First-principles data

Within r²SCAN+rVV10, C₃H₁₂CuN₂O₉S [P-1] is found to have a formation energy per atom of -0.9 eV atom⁻¹. Within r²SCAN+rVV10, RhTa₂Te₆ [C2/m] is found to have a volume-normalized absorption cross section of a small nanosphere in water (400–700 nm) of 15 μm²/μm³ and a volume-normalized absorption cross section of a small nanosphere in water (700–1350 nm) of 8.5 μm²/μm³. Within DFT-r2SCAN, CrNi₅ [Cmmm] is found to have a L* value of 85, a CIELAB red-green coordinate a* of 0.00, a CIELAB b* of 2 and a CIE 1976 a,b chroma of 2. Within r²SCAN + spin-orbit coupling, IO₆Rb₂Y [R-3m] is found to have a valence-band spin splitting of 0.00 meV, a spin-splitting parameter α of the valence band of 0.00 eV Å, a CB spin splitting of 0.00 meV and a spin-splitting parameter α of the conduction band of 0.00 eV Å. Within r²SCAN+rVV10, C₂₀H₂₀CuN₁₀O₈ [P-1] is found to have an average net Bader charge per Cu atom of 1.24 e, an average net Bader charge per C atom of 0.45 e, an average net Bader charge per O atom of -0.74 e, an average net Bader charge per N atom of -0.92 e and an average net Bader charge per H atom of 0.25 e. Within r²SCAN+rVV10, zirconium triiodide [P6₃/mcm] is found to have a volume-normalized absorption cross section of a small nanosphere in water (400–700 nm) of 2.1 μm²/μm³ and a volume-normalized absorption cross section of a small nanosphere in water (700–1350 nm) of 9.7 μm²/μm³. Within r²SCAN+rVV10, Sr4SiP4 [P42/nmc] is found to have a volume of 27 A^3/atom. Ba2NpS4 [Pbam] was studied in r²SCAN+rVV10, where its absolute local spin moment on Np including SOC equals 2.78 Bohr magnetons and its net spin magnetisation including spin-orbit coupling equals 2.87 μB per formula unit. Within r²SCAN+U shifted to the HSE06 gap, FeO₅PaRb [C2/c] is found to have a calculated absorption onset relative to the band gap of 0.06 eV, a threshold energy for direct absorption of 10 per micrometer of 1.95 eV, a 589 nm absorption coefficient due to k-conserving transitions of 18 per μm and a theoretical maximum power conversion efficiency of a 0.5 μm thick solar cell from direct absorption of 27.3 %. Within r²SCAN+U, alluaudite-like AgH₂Ni₃O₁₂P₃ is found to have a DOS effective mass m_d* of the conduction band of 13 m_e, an effective density of states for electrons at T = 300 K of 1.2e+21 cm⁻³, a spacing of the two lowest conduction bands in the spin channel of the CBM of 0.00 eV, an energy offset to the CBM of the other spin channel of 0.35 eV, a m_h* of 13 m_e and a valence band DOS mass of 8.2 m_e. BaInIrO₆ [P312] was studied in DFT-r2SCAN, where its average Bader volume of Ba equals 26.2 Å3, its average Bader volume of In equals 12.2 Å3, its average Bader volume of Ir equals 10.2 Å3 and its average Bader volume of O equals 15.8 Å3. Within r²SCAN+rVV10, C₁₂H₁₈N₂O₄ [P2₁] is found to have a conduction-band effective mass of 26.00 m_e.